First-principles data

Calculations on a vacancy on the Sn sublattice in PtSnTe (Pca2₁, orthorhombic) (in the growth that favours it most) with r2SCAN with HSE06 band edges yield an E_form at the VBM (q = 0) of 2.81 eV, an E_form at the VBM (q = -1) of 2.91 eV and an E_form at the VBM (q = -2) of 3.40 eV.

Calculations on YWC₂ (100) (Pnma, orthorhombic) (C termination above C and YW) with DFT-r2SCAN yield a surface energy σ of 2.43 J/m².

With DFT-r2SCAN, we obtain for Ti₃SiC₂ MAX phase (101̄2) (half a plane of Si₂C₂ termination above Ti) an outward displacement of the outermost Si atoms relative to the slab centre of -0.23 Å and an outward displacement of the outermost C atoms relative to the slab centre of -0.23 Å.

Calculations on Zn incorporated on the Sc sublattice in Sc₂(SeO₃)₃ (P6₃/m, hexagonal) (in the growth that favours it most) with r2SCAN with HSE06 band edges yield a formation energy ΔE_f with the Fermi level at the center of the bandgap of 0.24 eV.